Hf$_{3}$Zr$_{2}$Ge$_{3}$ (hafnium zirconium germanide) (P6$_{3}$/mcm), (10$\bar{1}$2) face; r²SCAN; surface energy σ 1.75 J/m2